Calculated properties

Task: estimate the r2SCAN result for an isolated [001] nanowire with a diameter of 0.86 nm, made of IrSi (Pnma) (26 atoms/cell, cell formula Ir13Si13).
Answer: fraction of bulk bonds broken in the ideal cut (bond cutoff 2.89 Å) 28 % and ratio of undercoordinated to total atoms Nuc/N_tot for the ideal bulk truncation 73 %

Task: estimate the r2SCAN result for an isolated [110] nanowire with a diameter of 0.99 nm, made of OsAl (Pm-3m) (24 atoms/cell, cell formula Al12Os12).
Answer: fraction of bulk bonds broken in the ideal cut (bond cutoff 3.12 Å) 27 % and ratio of undercoordinated to total atoms Nuc/N_tot for the ideal bulk truncation 75 %

Q: What does r2SCAN give for an isolated [0001] nanowire with a diameter of 0.46 nm, made of Ta2N (P-3m1) (6 atoms/cell, cell formula Ta4N2)?
A: The fraction of bulk bonds broken in the ideal cut (bond cutoff 2.61 Å) is 50 % and the ratio of undercoordinated to total atoms Nuc/N_tot for the ideal bulk truncation is 100 %.

Q: What does r2SCAN give for an isolated [001] nanowire with a diameter of 1.06 nm, made of Al3Ti (I4/mmm) (D0_22, 48-atom repeat unit (Al36Ti12))?
A: The fraction of bulk bonds broken in the ideal cut (bond cutoff 3.24 Å) is 26 % and the ratio of undercoordinated to total atoms Nuc/N_tot for the ideal bulk truncation is 67 %.